DFT results

## Mg4Pd3In (P4/mmm)
SCAN+rVV10 results
density of states N(E) averaged over approximately E_F ± 0.2 eV: 0.325 states/eV per atom

## trigonal Hf2Ni3Si4 (P-3m1), fixed Ti2Ni3Si4 cell
DFT (r2SCAN) results
density of states N(E) averaged over approximately E_F ± 0.2 eV: 0.391 states/eV per atom

## tetragonal Ir2Al3 (I4/mmm), fixed Co2Al3 cell
DFT (PBEsol) results
density of states N(E) averaged over approximately E_F ± 0.2 eV: 0.568 states/eV per atom

## ReNbS4 (R3m), on the lattice of ReVS4
rev-vdW-DF2 results
density of states N(E) averaged over approximately E_F ± 0.2 eV: 0.682 states/eV per atom
spin polarization ratio near the Fermi energy: 9.21 %
maximum local spin moment: 0.141 μB

## tetragonal HfRh (P4/mmm), fixed TaRh cell
hybrid DFT (HSE06) results
density of states N(E) averaged over approximately E_F ± 0.2 eV: 0.577 states/eV per atom
average Fermi velocity: 8.253 10⁵ m/s

## CaOsPtSi2 (I-4m2)
DFT (PBEsol) results
density of states N(E) averaged over approximately E_F ± 0.2 eV: 0.308 states/eV per atom

## tetragonal Ru3Co3Ni (I4mm), -4.5% (001) biaxial strain, out-of-plane dimension fixed
DFT (r2SCAN) results
density of states N(E) averaged over approximately E_F ± 0.2 eV: 1.093 states/eV per atom
maximum local spin moment: 1.894 μB

## tetragonal Pd6SiSb (P4/mmm)
DFT (PBEsol) results
density of states N(E) averaged over approximately E_F ± 0.2 eV: 0.406 states/eV per atom

## orthorhombic AlRhCu2Ni2 (Imm2)
DFT (r2SCAN) results
remark: doubtful: the average over energy may be far from the value at the Fermi level itself, and can even change the other way
density of states N(E) averaged over approximately E_F ± 0.2 eV: 0.807 states/eV per atom

## hexagonal HfZrB4 (P6/mmm), -1% biaxial strain parallel to (10-10)
r2SCAN+D3(BJ)-ATM results
density of states N(E) averaged over approximately E_F ± 0.2 eV: 0.097 states/eV per atom
elastic strain energy: 4.036 meV/atom
average in-plane stress (tensile positive): -6.596 GPa

## orthorhombic PtNO2F6 (Cmmm), +0.8% [010] uniaxial strain
rev-vdW-DF2 results
density of states N(E) averaged over approximately E_F ± 0.2 eV: 0.709 states/eV per atom
spin polarization ratio near the Fermi energy: -71.43 %
maximum local spin moment: 0.455 μB
elastic strain energy: -0.022 meV/atom
σ (uniaxial, tension positive): 0.280 GPa

## gamma′-TaCo3, applied [001]–[110] shear of +0.75%
rSCAN results
density of states N(E) averaged over approximately E_F ± 0.2 eV: 0.734 states/eV per atom
average Fermi velocity: 2.919 10⁵ m/s
elastic strain energy: 0.252 meV/atom
shearing stress: 1.407 GPa

## trigonal Nb3CrAl2C2 (P3m1)
vdW-DF results
density of states N(E) averaged over approximately E_F ± 0.2 eV: 0.439 states/eV per atom

## Mo3Ru3AgAl (Pmm2), +3% shear strain between [010] and [001]
DFT (r2SCAN) results
density of states N(E) averaged over approximately E_F ± 0.2 eV: 0.900 states/eV per atom
elastic strain energy: 2.002 meV/atom
shearing stress: 1.427 GPa

## hexagonal TiPdSi (P-62m)
mBEEF results
density of states N(E) averaged over approximately E_F ± 0.2 eV: 0.514 states/eV per atom
relative energy E_rel (reference: Pnma structure): 40.18 meV/atom

## Cu3Au-type Ni3Sn
MS-B86bl results
remark: doubtful: the average over energy may be far from the value at the Fermi level itself, and can even change the other way
density of states N(E) averaged over approximately E_F ± 0.2 eV: 0.668 states/eV per atom